Computed values

According to HSE06, Ba₂CaSn₂Sb₄ in C2/m has a calculated band gap with SOC of 0.00 eV.
At the r²SCAN+rVV10 level, RbInS₂ in I4/mcm shows a 4p orbital population per Rb atom (occupied states) of 6.0, a DOS-weighted average of E − E_VBM over occupied Rb 4p states of -9.98 eV, a 5s orbital population per In atom (occupied states) of 0.9, a DOS-weighted average of E − E_VBM over occupied In 5s states of -5.45 eV, a 5p orbital population per In atom (occupied states) of 1.5 and a 3p orbital population per S atom (occupied states) of 4.9.
According to r²SCAN+rVV10, C₁₄H₇N₄O₁₂Rb in P1̄ has a 2p orbital population per N atom (occupied states) of 1.8, a DOS-weighted average of E − E_VBM over occupied N 2p states of -7.69 eV, a 1s orbital population per H atom (occupied states) of 0.6 and a DOS-weighted average of E − E_VBM over occupied H 1s states of -5.85 eV.
At the r2SCAN level, K3PtO2 in Pnnm shows a V_zz at the O nucleus of -8.60 ×10²¹ V/m², an EFG asymmetry (O) of 0.03, a magnitude of the O quadrupole coupling constant of 5.32 MHz and a highest nuclear quadrupole resonance frequency of oxygen of 1.60 MHz.
According to r2SCAN, Ir₄GaAl₃ in P4/mmm (remark: metallic, and in good metals electrons carry most of the heat) has a K/G of 2.35, a longitudinal sound velocity of 5.28 km s⁻¹, a transverse speed of sound of 2.75 km s⁻¹, a Debye sound velocity v_D of 3.08 km s⁻¹, a θ_D of 385 K and a minimum lattice contribution to the thermal conductivity of 1.1 W/(m·K).
At the r2SCAN level, LaAg₃Au in I4mm shows a density of electronic states at ε_F of 0.41 per eV per atom.
At the r2SCAN level, Mg2Ir2Ge in Immm shows an average Bader charge of Mg of 1.62 e, an average Bader charge of Ir of -1.74 e and an average Bader charge of Ge of 0.25 e.
At the r2SCAN level, SrMgH₄ in Cmc2₁ shows a bulk elastic modulus of 40 GPa.